According to ωB97X-D3(BJ), gaseous Al(NH2)2⁻ (singlet, anion of: diamidoaluminium) has a Hirshfeld charge on Al of -0.26 e and a net Hirshfeld charge per NH₂ group of -0.37 e.